Simulation summary

[hybrid DFT (HSE06)] H_i near the SiO2/GaN(1-100) interface, host a-SiO2, depth from interface 1: 4.6 Å, bonded neighbors: 1 O at q = +1, 1 Si at q = -1 (remark: one site in one model; its depth differs with its charge): net spin magnetic moment in charge state +1 = 0.00 μB, nearest-neighbour distance of the H atom (H–O), q = +1 = 1.056 angstrom, q_IAO(H), charge state +1 = 0.40 e
[hybrid DFT (HSE06)] V_O–H complex near the a-SiO2/β-Ga2O3(-201) interface, 1.0 Å into β-Ga2O3 from interface 1 (remark: one site in one model; the passivant doesn't stay bonded at the defect; its depth differs with its charge): net spin magnetic moment in charge state +3 = 0.00 μB, nearest-neighbour distance of the H atom (H–O), q = +3 = 0.968 angstrom, q_IAO(H), charge state +3 = 0.44 e
[HSE06 on r2SCAN geometries] zinc-blende SiC (3C, F-43m) with 6.25% Pb substitution on the C sublattice (3.0×10²¹ dopants/cm³), periodic neutral impurities, r2SCAN lattice of the undoped host, spin-orbit coupling neglected (remark: not checked against measurements; the doped cell is a semimetal; the conduction band edge is ill-defined): dopant-induced shift of the lowest CBM sublevel = -0.924 eV, spectral weight of the lowest CBM-derived level = 29 %, ΔE of the second-lowest split CBM level (doped minus undoped) = 0.254 eV, spectral weight of the second-lowest level of the split conduction band edge = 63 %
[r2SCAN + T-matrix and Boltzmann transport] 4H-SiC in P63mc, Ca on C's site, 4H polytype, hexagonal (h) C site, charge +2, Ca relaxed off the site, no free-carrier scattering, averaged over directions (remark: this method missed its lab check on dopants that give free carriers; the defect's scattering is probably a little low; may not be converged in the phonon mesh; rough, as it's largely extrapolated to long waves; rough, as its electronic state depends on the k-points): lattice thermal conductivity κL (300 K, 1e21 defects/cm³) = 54.1 W/m-K
[rev-vdW-DF2//r2SCAN+rVV10] MgF2(110), ligand transfer F* + Sn(acac)2 → acac* + SnF(acac), which hands acac to a top Mg atom (originally bonded to 5 F), 1.58 nm² cell (remark: not checked against measurements): energy of the deepest minimum found relative to the separated reactants = -2.43 eV, reaction energy from the most strongly bound state found to the separated products = 1.95 eV
[DFT-PBEsol] β-Si3N4(0001) surface terminated with 6.0 NH2 and 6.0 NH per nm², band of the symmetric N-H stretch of weakly hydrogen-bonded NH2 bonded to Si (one mode per cell) at the reacting site after the step N-H* + Hf(NEtMe)4 → N-Hf(NEtMe)3* + HNEtMe, 1.5 nm² surface cell (remark: such values missed their lab check in r2SCAN+rVV10; the product may have lower forms): harmonic vibrational frequency = 3393 cm^-1
[TASK] Hf_Si point defect near the HfO2/Si(001) interface, 0.4 Å into a-HfO2 from interface 2 (lower Si(001)/a-HfO2 interface), site bonded to 2 O and 2 Si (remark: one site in one model; includes a wider rearrangement of the stack; the same calculation in HSE06 missed its lab check): U_eff (q = 0) = 1.29 eV
[r2SCAN on HSE06 geometries] monoclinic HfO2, Nb(Hf)–S(O) complex, charge -1, spin 1, on the O site with 3 Hf at a mean 2.08 Å, about C1 symmetry, nucleus: Nb with 6 O at 2.16 to 2.25 Å and 1 S at 2.34 Å, part of the defect and with the most spin (remark: transition-metal guests' couplings missed their lab check; much of the isotropic part may be the PAW potential's error; the PAW potential put a test molecule's isotropic part far off; the orbital term is left out, and may be large; in a test radical the isotropic part was over 25% off the all-electron value): isotropic part of the ⁹³Nb hyperfine tensor = -223 MHz
[ωB97X-D3(BJ)] gas-phase ligand exchange between NbH2Cl3 and SiH4 to form NbH3Cl2 and SiH3Cl: new Nb–H bond length in the first product = 1.70 angstrom, Nb–H Mayer bond order in the first product (new bond) = 0.94, Hirshfeld charge of Nb in the first product = 0.62 e, new Si–Cl bond length in the second product = 2.05 angstrom, Si–Cl Mayer bond order in the second product (new bond) = 1.13, Si Hirshfeld charge (product 2) = 0.34 e
[r2SCAN-D4//ωB97X-D3(BJ)] gas-phase ligand exchange between MoO2Br2 and GeH4 to form MoH(O)2Br and GeH3Br (remark: not checked against measurements): ΔH‡ (298 K, singlet path, vs. separated reactants) = 119.9 kJ mol⁻¹
[HSE06 on r2SCAN geometries] amorphous gallium zinc oxide with an atomic Ga:Zn ratio of 5:1, O atom (bonded to 3 Ga; 2.78 Å from the defect) at an O vacancy holding one H (charge +1; as H on metal; the missing O was bonded to 2 Ga and 1 Zn; nearest metals Ga at 2.0 Å, Ga at 2.0 Å, Zn at 2.6 Å, Ga at 3.1 Å and Ga at 3.3 Å) (remark: such values missed their lab check; a learned potential made the glass): ¹⁷O quadrupolar coupling constant C_Q = 5.22 MHz
[PBE0-D3(BJ) on r2SCAN+rVV10 geometries] Al3O3N in non-crystalline form, reaction Al-N + HCl → Al-Cl + H-N of one molecule with one Al-N bond, attack at Al with 1 O and 3 N nearest neighbors, breaking a typical 1.84 Å bond to N, which has 4 Al neighbors and bond angles of 102°, 107° and 118° with that bond (remark: a learned potential made the glass): calculated Eg(Γ) before the molecule arrives = 5.35 eV